Simulation summary

| compound | symmetry | system | functional | calculated band gap [eV] |
|---|---|---|---|---|
| SrLiCuO2 | No. 115 | 2 + 2 superlattice | vdW-DF2 | 1.93 |
| CaAg2 | No. 191 | - | GGA-PBEsol | 0.00 |